When an O vacancy with 2 N in place of 2 O beside it near the interface of amorphous SiO2 on amorphous InGaZnO4 (within non-crystalline SiO2, 1.6 Å from interface no. 1) is calculated with HISS (remark: one site in one model; a metastable level in HSE06; includes a wider rearrangement of the stack; the same calculation in HSE06 missed its lab check), the +3/+2 CTL referenced to the VBM of amorphous InGaZnO4 is 2.76 eV and the +2/+1 CTL referenced to the VBM of amorphous InGaZnO4 is 1.96 eV.

When oxygen interstitial close to the amorphous HfO2/amorphous InGaZnO4 interface (site 1.6 Å into a-InGaZnO4 as measured from interface 1, bonding partners 1 In + 1 O + 1 Zn and 1 Hf + 1 In + 1 Zn in charge states 0 and -2, respectively) is calculated with TASK (remark: one site in one model; a metastable level in HSE06; the glass itself may hold the carrier; the same calculation in HSE06 missed its lab check), the 0/-1 CTL referenced to the VBM of amorphous InGaZnO4 is 1.57 eV.

We ran HSE06 hybrid DFT on a near-interface Ga vacancy in an a-Al2O3/a-InGaZnO4 stack (within non-crystalline InGaZnO4, 2.2 Å from interface no. 1) (remark: one site in one model; the glass itself may hold the carrier; includes a wider rearrangement of the stack; an unsure charge correction; this method missed its lab check) and found that its +1/-1 CTL referenced to the VBM of amorphous InGaZnO4 is 1.67 eV and its 0/-1 CTL referenced to the VBM of amorphous InGaZnO4 is 1.69 eV.